formula	case	theory	remark	result
gaseous Ru(PhEt)⁺	doublet, cation of: (ethylbenzene)ruthenium	ωB97X-D3(BJ)	-	charge on the Ru atom from Hirshfeld population analysis (HPA) 0.54 e; Hirshfeld charge on the ethylbenzene ligand 0.46 e; Hirshfeld spin on Ru 0.92; Hirshfeld spin population on the ethylbenzene ligand 0.08
gaseous Ru(NH2)2⁺	doublet, cation of: diamidoruthenium	ωB97X-D3(BJ)	-	charge on the Ru atom from Hirshfeld population analysis (HPA) 0.81 e; net charge of each amido ligand from Hirshfeld population analysis 0.10 e; Hirshfeld spin on Ru 0.96; ρ_spin(Hirshfeld) per NH₂ ligand 0.02
gaseous Ru(CO)(NH3)⁺	quartet, cation of: ammine(carbonyl)ruthenium	ωB97X-D3(BJ)	a ground state's spin is unsure	charge on the Ru atom from Hirshfeld population analysis (HPA) 0.62 e; CO ligand charge (Hirshfeld) 0.07 e; q_Hirshfeld(NH3) 0.31 e; Hirshfeld spin on Ru 2.96; sum of Hirshfeld spin populations on C and O of the carbonyl ligand 0.02; Hirshfeld spin population ρ_s(NH₃) 0.03
gaseous RuO2F2	name: difluorodioxoruthenium	ωB97X-D3(BJ)	-	charge on the Ru atom from Hirshfeld population analysis (HPA) 0.96 e; per-atom O Hirshfeld charge -0.23 e; per-atom F Hirshfeld charge -0.25 e
gaseous Ru(EtCp)2⁺	doublet, cation of: bis(ethylcyclopentadienyl)ruthenium	ωB97X-D3(BJ)	-	charge on the Ru atom from Hirshfeld population analysis (HPA) 0.49 e; Hirshfeld charge on each ethylcyclopentadienyl ligand 0.26 e; Hirshfeld spin on Ru 0.91; Hirshfeld spin population on each ethylcyclopentadienyl ligand 0.05
gaseous RuH2(CO)2⁻	doublet, anion of: dicarbonyldihydridoruthenium	ωB97X-D3(BJ)	-	charge on the Ru atom from Hirshfeld population analysis (HPA) 0.03 e; per-atom H Hirshfeld charge -0.22 e; Hirshfeld charge q(CO) of each carbonyl ligand -0.29 e; Hirshfeld spin on Ru 1.01; spin population (Hirshfeld) of each hydrogen atom 0.00; Hirshfeld spin density on each carbonyl ligand -0.01
gaseous RuI4⁺	doublet, cation of: ruthenium tetraiodide	ωB97X-D3(BJ)	-	charge on the Ru atom from Hirshfeld population analysis (HPA) 0.29 e; per-atom I Hirshfeld charge 0.18 e; Hirshfeld spin on Ru 0.58; spin population (Hirshfeld) of each iodine atom 0.10
gaseous Ru(CO)3(PMe3)	name: tricarbonyl(trimethylphosphine)ruthenium	ωB97X-D3(BJ)	-	charge on the Ru atom from Hirshfeld population analysis (HPA) 0.08 e; lowest Hirshfeld charge on any carbonyl ligand -0.15 e; most positive Hirshfeld charge on a single CO ligand -0.05 e; Hirshfeld charge on the trimethylphosphine ligand 0.28 e